Computed values

According to r2SCAN, Cu1 Fe5 Ti6 in Immm, orthorhombic has an atomic volume of 13.5 Å³/atom.

At the HSE06 level, N2 Pr4 Te3 in Pnma, orthorhombic (remark: 4f levels left out) shows a calculated band gap of 1.35 eV.